transition-state theory on r2SCAN+rVV10 predicts that the reaction F* + HfCl4 → Cl* + HfFCl3 at a full inhibitor layer of aniline (bound by aniline → aniline*; 3.3 per nm²) on a-HfO₂ with 6.7 F/nm² (1.19 nm² supercell, gas pressure 10 Pa) (remark: not checked against measurements; from a constrained structure, not a true saddle; one patch of a glass that a learned potential made; the slab has a lower form; the top may be a constrained point on the way into the layer; with estimated vibrations) has a log10 of the prefactor of the reaction from the adsorbed state in s⁻¹ (250 °C) of 11.6, a log10 of the reverse rate constant in s⁻¹ (250 °C) of 7.6 and a log10 of the reaction probability per collision (250 °C) of -5.1.